Compound & System & Theory & Remark & Result \\
\hline
homogeneous gas-phase protolytic reaction between WBr5 and HI producing WBr4I and HBr & - & r2SCAN-D4//ωB97X-D3(BJ) & the same calculation in ωB97M-V missed its lab check on activation energies; strong spin-orbit coupling is left out & enthalpy of activation at 298 K (doublet pathway, from separated reactants) 5.3 kJ/mol \\
the gas-phase protolysis Pt(acac)2 + (CH3)3CNH2 → Pt((CH3)3CNH)(acac) + Hacac & Hacac: acetylacetone (enol), acac: acetylacetonate & PW6B95-D3(BJ)//ωB97X-D3(BJ) & the same calculation in ωB97M-V missed its lab check on activation energies; the saddle lies below the separated products & enthalpic barrier at 298 K from infinitely separated reactants along the singlet reaction path 82.9 kJ/mol \\
bimolecular oxidative-addition reaction between Ru(C6H6)(g) and PH3(g) producing RuH(C6H6)(PH2)(g) & - & r2SCAN-D4//ωB97X-D3(BJ) (ωB97X-V for some structures) & the same calculation in ωB97M-V missed its lab check on activation energies & enthalpic barrier at 298 K from infinitely separated reactants along the singlet reaction path -136.0 kJ/mol \\
V(N(CH3)2)4 + Si2H6 → VH(N(CH3)2)3 + CH3N(CH3)SiH2SiH3 (gas phase) & - & r2SCAN-D4//ωB97X-D3(BJ) & not checked against measurements; the saddle lies below the separated products & enthalpy of activation at 298 K (doublet pathway, from separated reactants) 41.8 kJ/mol \\
gas-phase reaction between SiF4 and SiF2 yielding the insertion product SiF3SiF3 & - & PW6B95-D3(BJ)//ωB97X-D3(BJ) & the same calculation in ωB97M-V missed its lab check on activation energies & enthalpic barrier at 298 K from infinitely separated reactants along the singlet reaction path 73.5 kJ/mol \\
vapor-phase ligand metathesis of In(CH3)3 with GeH4 giving InH(CH3)2 and GeH3CH3 & - & PBE0-D3(BJ)//ωB97X-D3(BJ) & not checked against measurements & enthalpic barrier at 298 K from infinitely separated reactants along the singlet reaction path 131.3 kJ/mol \\
the gas-phase protolysis WF4I2 + HI → WF3I3 + HF & - & ωB97M-V//ωB97X-D3(BJ) & this method missed its lab check on activation energies & enthalpic barrier at 298 K from infinitely separated reactants along the singlet reaction path 114.3 kJ/mol \\
gas-phase ligand exchange Cu(acac)2 + Si2H6 → CuH(acac) + CH3C(O)CHC(CH3)OSiH2SiH3 & acac: acetylacetonate & PW6B95-D3(BJ)//ωB97X-D3(BJ) & not checked against measurements; the saddle lies below the separated products; a lower saddle may exist & enthalpy of activation at 298 K (doublet pathway, from separated reactants) 71.5 kJ/mol \\